DFT results

tetragonal InPd<sub>6</sub>Te (indium palladium telluride) (space group P4/mmm), ε_[110] = +1%, uniaxial by r2SCAN+SOC -> cell volume per atom 16.3 Å³/atom